Computed values

r2SCAN-D4//ωB97X-D3(BJ) run on gas-phase ion-pair formation e⁻ + TiF4(NMe3) → TiF3(NMe3)⁺ + F⁻ + e⁻ (remark: not checked against measurements) finished: minimum energy thermochemically required for the reaction at 0 K = 8.78 eV
rev-vdW-DF2 run on H2O2 adsorbed at the bare TiN(111) surface terminated by Ti atoms, coverage 1.08 per nm², reacted: split into 2 × OH (on Ti), 1 O-O bond opened (remark: the same calculation in r2SCAN+rVV10 missed its lab check; may include a change of the slab's magnetic state) finished: reaction energy for chemisorption from the gas, with reaction at the surface (negative = exothermic) = -8.83 eV